| formula | system | method | remark | result |
|---|---|---|---|---|
| aqueous cleavage of the Zn-O bond of Zn(OH)(H2O)2-OZn(OH)(H2O)2 (a cluster model of an oxide of In, Ga, Zn or Sn, such as IGZO or ITO) by acid hydrolysis with H3O⁺ | with 3 extra water molecules treated explicitly, 1 mol L⁻¹ etchant, via hydrolysis | ωB97M-V/C-PCM//B3LYP-D4 | this method missed its lab check; a structure keeps a stray imaginary mode; the metal has fewer neighbors than in many solids, so may react far more easily than its film; the metal may hold too few waters; ωB97M-V's barriers on metals are below measured ones; forms with a further bridge, which can be much lower, were left out | Gibbs energy barrier at 25 °C (largest rise from the reactants or any minimum reached first) 27.6 kJ/mol; log10 of the Eyring rate per bond in s⁻¹ (25 °C, 1 mol/L of etchant) 8.0 |
| the aqueous cleavage of the Si-H bond of Si(SiH3)3-H (a cluster model of silicon) by acid hydrolysis with H3O⁺ | 3 further explicit waters, etchant at 1 mol/L, direct path with no adduct | PBE0-D3(BJ)/SMD//B3LYP-D4 | this method missed its lab check; probably too high, as the hydronium must stay beside the bond | Gibbs energy barrier at 25 °C (largest rise from the reactants or any minimum reached first) 130.6 kJ/mol; log10 of the Eyring rate per bond in s⁻¹ (25 °C, 1 mol/L of etchant) -10.1 |
| reaction of F⁻ with the GeH(GeH3)2–H cluster model of Ge that breaks the Ge–H bond in water | 6 extra explicit H2O, [etchant] = 1 M, direct route, no adduct | LC-ωPBE-D3(BJ)/SMD//B3LYP-D4 | this method missed its lab check; ωB97M-V's barriers for Ge and SiGe are far above those from measured etch rates | Gibbs energy barrier at 25 °C (largest rise from the reactants or any minimum reached first) 163.5 kJ/mol; log10 of the Eyring rate per bond in s⁻¹ (25 °C, 1 mol/L of etchant) -15.8 |
| aqueous cleavage of the Sb-O bond of Sb(OH)2-OSb(OH)2 (a cluster model of the native oxide of a III-V compound of Sb) by HF with H3O⁺ | 3 more waters included explicitly, 1 mol dm⁻³ etchant with its components already associated, proceeds associatively, not by the lowest path found | PBE0-D3(BJ)/SMD//B3LYP-D4 | this method missed its lab check; rough, as a constrained structure stands in for a saddle | Gibbs energy barrier at 25 °C (largest rise from the reactants or any minimum reached first) 18.5 kJ/mol |